formula & space group & case & method & result \\
\hline
Zn(V$_{0.25}$Cr$_{0.75}$)$_{2}$O$_{4}$ & Fd$\bar{3}$m & substitutionally disordered alloy & r2SCAN+U & net magnetic spin moment μ$_{spin}$ 0.00 μB per atom \\
Ge0.25Ir0.75O2 & P42/mnm & random alloy & DFT-r2SCAN & net magnetic spin moment μ$_{spin}$ 0.02 μB per atom; departure of the cell volume from Vegard's law (positive if larger) 0.6 % \\
(Ni$_{0.625}$Mg$_{0.375}$)$_{2}$GeO$_{4}$ & Fd$\bar{3}$m & substitutionally disordered alloy & r2SCAN+U & net magnetic spin moment μ$_{spin}$ 0.00 μB per atom \\
SrRuAsO$_{6}$ & P$\bar{3}$1m & substitutionally disordered alloy & DFT-r2SCAN & net magnetic spin moment μ$_{spin}$ 0.00 μB per atom \\